Calculations on AgNi3InBi (P-6m2, hexagonal) with PBE yield a density of 10.17 g/cm³, a mean distance to the nearest neighbour of 2.659 Å, a lattice constant a of 4.511 Å, a lattice constant c of 5.633 Å and a mean distance from the Ni site to its first shell of neighbours of 2.832 Å.